Simulation summary

DFT-PBEsol gives ordered In₂.₅Ga₀.₅Te₄ in I4̄ (+1.5% [001] uniaxial strain) a density of states within about 0.4 eV of the Fermi level of 0.285 states/eV per atom, an energy relative to the unstrained cell of 0.604 meV/atom and a uniaxial stress, positive in tension of 0.410 GPa.